Simulation summary

* FePt (space group P4/mmm), cleavage on the (001) plane, Strukturbericht L1_0, initial layer spacing d = 1.86 Å across the cut, half-crystals ending in Fe and Pt respectively: DFT-PBEsol traction at a rigid opening displacement of 0.15 Å 17.4 GPa, traction at a rigid opening displacement of 0.3 Å 28.0 GPa, traction at a rigid opening displacement of 0.45 Å 33.5 GPa, traction at a rigid opening displacement of 0.6 Å 35.1 GPa, traction at a rigid opening displacement of 0.8 Å 33.6 GPa, traction at a rigid opening displacement of 1.05 Å 28.6 GPa
* CrSi2 (space group P6222), cleavage on the (0001) plane, C40 structure, cleaved between layers 2.10 Å apart, both surfaces terminated by Cr and Si: DFT (r2SCAN) traction at a rigid opening displacement of 1.4 Å 4.91 GPa, traction at a rigid opening displacement of 1.9 Å 2.47 GPa, traction at a rigid opening displacement of 2.6 Å 1.40 GPa, traction at a rigid opening displacement of 3.6 Å 0.42 GPa
* MoSi2 (space group I4/mmm), cleavage through a sheet of Cr on Mo sites in the (001) plane, C11b structure, Cr sheet of 2.44 nm⁻² or 1 per 4 primitive surface cells, uncharged cell, fracture plane between atomic layers spaced 1.33 Å, Si outermost on each face: DFT (r2SCAN) traction at a rigid opening displacement of 0.25 Å 27.1 GPa, traction at a rigid opening displacement of 0.45 Å 34.0 GPa, traction at a rigid opening displacement of 0.58 Å 34.9 GPa, traction at a rigid opening displacement of 0.65 Å 34.7 GPa, traction at a rigid opening displacement of 0.9 Å 31.4 GPa, traction at a rigid opening displacement of 1.4 Å 18.6 GPa
* Al2MgO4 (space group Fd-3m), cleavage on the (100) plane, spinel structure, cut between atomic planes 0.90 Å apart, O outermost on one side and Mg on the other: DFT (r2SCAN) traction at a rigid opening displacement of 1.4 Å 19.2 GPa, traction at a rigid opening displacement of 1.9 Å 13.5 GPa, traction at a rigid opening displacement of 2.6 Å 7.59 GPa, traction at a rigid opening displacement of 3.6 Å 1.72 GPa
* S2Sn (space group P-3m1), cleavage on the (0001) plane, 1T, cut between planes spaced 3.03 Å apart, S on both fracture faces: r²SCAN+rVV10 traction at a rigid opening displacement of 1.05 Å 1.18 GPa, traction at a rigid opening displacement of 1.4 Å 0.95 GPa, traction at a rigid opening displacement of 1.9 Å 0.65 GPa, traction at a rigid opening displacement of 2.6 Å 0.37 GPa, traction at a rigid opening displacement of 3.6 Å 0.21 GPa
* Fe (space group Im-3m), cleavage through a sheet of As on Fe sites in the (100) plane, As coverage 3.22 atoms nm⁻² or 1 per 4 primitive 1×1 cells, no net cell charge, cleavage through a 1.39 Å interlayer gap: DFT-PBEsol traction at a rigid opening displacement of 2.2 Å 8.14 GPa
* Cu (space group Fm-3m), cleavage through a sheet of interstitial He in the (100) plane, He coverage 3.92 atoms nm⁻² or 1 per 4 primitive 1×1 cells, no net cell charge, cleavage through a 1.79 Å interlayer gap: DFT (r2SCAN) traction at a rigid opening displacement of 2.2 Å 3.11 GPa
* V (space group Im-3m), cleavage on the (110) plane, cleaved between atomic layers spaced 2.11 Å apart: DFT (r2SCAN) (remark: r2SCAN probably overstates the clean faces' magnetism) traction at a rigid opening displacement of 0.15 Å 10.3 GPa, traction at a rigid opening displacement of 0.3 Å 19.8 GPa, traction at a rigid opening displacement of 0.45 Å 26.2 GPa, traction at a rigid opening displacement of 0.6 Å 29.6 GPa, traction at a rigid opening displacement of 0.8 Å 30.9 GPa, traction at a rigid opening displacement of 1.05 Å 27.7 GPa
* Rh (space group Fm-3m), cleavage through a sheet of Ir on Rh sites in the (111) plane, 4.0 Ir per nm² or 1 per 4 primitive cells of the plane, neutral cell, cut between atomic planes 2.19 Å apart: DFT (r2SCAN) traction at a rigid opening displacement of 0.25 Å 31.0 GPa, traction at a rigid opening displacement of 0.45 Å 35.9 GPa, traction at a rigid opening displacement of 0.65 Å 33.6 GPa, traction at a rigid opening displacement of 0.9 Å 27.3 GPa, traction at a rigid opening displacement of 1.4 Å 15.1 GPa, traction at a rigid opening displacement of 2.2 Å 4.71 GPa
* B2Ti (space group P6/mmm), cleavage on the (10-10) plane, AlB2-type lattice, fracture surfaces ending in B and Ti respectively, their top layers 0.87 Å apart in the bulk: DFT (r2SCAN) (remark: r2SCAN probably overstates the clean faces' magnetism) traction at a rigid opening displacement of 1.05 Å 48.8 GPa, traction at a rigid opening displacement of 1.4 Å 30.8 GPa, traction at a rigid opening displacement of 1.9 Å 19.4 GPa, traction at a rigid opening displacement of 2.6 Å 11.1 GPa, traction at a rigid opening displacement of 3.6 Å 4.18 GPa
* CuZn (space group Pm-3m), cleavage on the (110) plane, interlayer spacing 2.06 Å at the cut, mixed Cu/Zn termination on both faces: DFT (r2SCAN) traction at a rigid opening displacement of 1.05 Å 14.6 GPa, traction at a rigid opening displacement of 1.4 Å 10.0 GPa, traction at a rigid opening displacement of 1.9 Å 4.43 GPa, traction at a rigid opening displacement of 2.6 Å 1.56 GPa, traction at a rigid opening displacement of 3.6 Å 0.55 GPa
* LiO3Ta (space group R3c), cleavage on the (01-12) plane, LiNbO3-type lattice, fracture surfaces ending in Li and O respectively, their top layers 1.03 Å apart in the bulk: DFT (r2SCAN) traction at a rigid opening displacement of 1.4 Å 11.9 GPa, traction at a rigid opening displacement of 1.9 Å 6.61 GPa, traction at a rigid opening displacement of 2.6 Å 3.02 GPa, traction at a rigid opening displacement of 3.6 Å 0.76 GPa